- Ba2Se3 (P-1), (001) surface, 13.0 Å film: DFT-r2SCAN ionization potential (IP) 4.37 eV
- hexagonal zirconium silicide Zr₅Si₄ (P6₃/mcm): r2SCAN+SOC average DOS within approximately ±0.4 eV of the Fermi level 0.481 states/eV per atom
- LiFeO3 (R-3): WC maximum atom-resolved spin moment 2.151 μB
- PtNi2Sn4 (R-3m): PET-OMat-S (machine-learned potential) second-order elastic constant C44 51.60 GPa, Voigt-Reuss-Hill Poisson ratio ν_VRH 0.316, polycrystalline longitudinal sound velocity 4.019 km/s, polycrystalline transverse sound velocity 2.086 km/s, Debye temperature (elastic) 257.5 K
- Pb4SnSe2Te3 (Imm2), (010) surface, 9.5 Å film: DFT-PBEsol calculated energy band gap 0.53 eV
- orthorhombic manganese gold germanide MnAu₁₄Ge (Amm2): HISS average DOS within approximately ±0.4 eV of the Fermi level 0.271 states/eV per atom, spin polarization near EF -0.92 %, maximum atom-resolved spin moment 4.588 μB
- hexagonal Zr₃PtCu₂Al₃ intermetallic (P-62m), (10-10) surface plane, film 5.7 angstroms in thickness: MACE-MPA-0 (machine-learned potential) surface energy per unit area 1.93 J/m^2
- triclinic Ti₄Ru₂Ir intermetallic (P-1): DFT-PBEsol atomic volume 14.4 Å³ per atom
- (10-10)-oriented trigonal tantalum molybdenum arsenide TaMoAs₂ surface (P-3m1), film 11.5 angstroms in thickness: HISS+SOC (remark: doubtful: it includes the strain energy of another functional's geometry) surface energy per unit area 1.56 J/m^2
- γ-TeO2 (P212121), (100) surface, 6.4 Å film: SG4 conduction band minimum below the vacuum level 3.71 eV
- monoclinic cesium titanium selenide CsTiSe₂ (C2/c): DFT-r2SCAN calculated energy band gap 0.88 eV
- triclinic Ti₂CN (P-1), neutral antisite nitrogen on the carbon sublattice (site 1 of 2), calculated in a cell of 24 atoms: DFT-PBEsol average DOS within approximately ±0.4 eV of the Fermi level 0.330 states/eV per atom